Simulation summary

| Formula | Space group | Theory | Birefringence at 193 nm on HSE06's bands | Refractive index at 193 nm on HSE06's bands |
|---|---|---|---|---|
| V₂BiGdO₈ | #119 | HSE06 | 0.029 | 2.44 |
| Cu3ScSe3 | R-3 | HSE06 | 0.304 | 2.29 |
| Al₂FeLi₃O₆ | #12 | HSE06 | 0.233 | 2.10 |
| VRb₂F₅ | #123 | HSE06 | 0.144 | 1.52 |